Calculated properties

r2SCAN+rVV10 gives PbSn₂Se₃ (Cmc2₁) a mean atomic volume of 28 Å³ per atom.
r2SCAN, for the best-conducting or the mean polarisation predicts that Lu₂Au (Pnma) has a lowest plasmon excitation energy (polarization-averaged or polarized along the best-conducting direction) of 13.94 eV.
r2SCAN predicts that TiTc₃ (Fm-3m) has a formation enthalpy of -0.3 eV per atom.
r2SCAN+rVV10 gives TaNCl₂ (Imm2) (remark: without LO-TO splitting) an ω_max(Γ) of 824 cm^-1.